- hydroxylated m-ZrO<sub>2</sub>(-111) slab with 4.5 bridge-bonded OH per nm² of surface, Cl atom (in Cl3Ti; bonded to Ti, and to Zr of the surface; Cl-Ti 2.38 Å, Cl-surface Zr 2.76 Å) of the adsorbed product of the step O-H* + TiCl4 → O-TiCl3* + HCl, adsorbed at a surface density of 0.75 × 10¹⁴ per cm²: r2SCAN on r2SCAN+rVV10 geometries (remark: the product may have lower forms) ground-state q<sub>Bader</sub>(Cl) -0.67 e, Bader charge on core-ionised Cl, counting the hole's positive charge 0.03 e, adsorbate's uptake of Bader electrons in response to core ionisation (overstates the charge transfer) 0.24
- F-terminated amorphous HfO<sub>2</sub> (6.7 F nm⁻²), Cl atom (bonded to Zr, and to 2 Hf of the surface) of intact adsorbed ZrCl4, adsorbed at a surface density of 0.84 × 10¹⁴ per cm²: r2SCAN on r2SCAN+rVV10 geometries (remark: one small patch, and a learned potential made the glass; the surface is metastable, as it has a lower form; a bond of the surface opens) ground-state q<sub>Bader</sub>(Cl) -0.66 e, Bader charge on core-ionised Cl, counting the hole's positive charge 0.03 e, adsorbate's uptake of Bader electrons in response to core ionisation (overstates the charge transfer) 0.18